Computed values

DFT (r2SCAN) gives the 96 O atoms in amorphous InGaZnO4 of low density (5.24 g/cm³) (defect-free, quenched sample 4) (remark: not checked against measurements; a learned potential made the glass) an initial-state contribution to the oxygen 1s binding-energy shift, averaged over the 7 sites bonded to 2 indium and 2 zinc atoms and referenced to the average of all oxygen sites of 0.15 eV, an initial-state contribution to the oxygen 1s binding-energy shift, averaged over the 3 sites bonded to 3 indium and 1 zinc atoms and referenced to the average of all oxygen sites of 0.03 eV, an initial-state contribution to the oxygen 1s binding-energy shift, averaged over the 8 sites bonded to 1 indium and 2 gallium atoms and referenced to the average of all oxygen sites of 0.18 eV, a mean O 1s core-level binding-energy shift for the 14 sites with 1 In, 1 Ga and 1 Zn nearest neighbors (initial state, relative to the mean of all O sites) of -0.02 eV, a mean O 1s core-level binding-energy shift for the 3 sites with 1 In, 1 Ga and 2 Zn nearest neighbors (initial state, relative to the mean of all O sites) of 0.10 eV and an initial-state contribution to the oxygen 1s binding-energy shift, averaged over the 5 sites bonded to 1 indium and 2 zinc atoms and referenced to the average of all oxygen sites of -0.50 eV.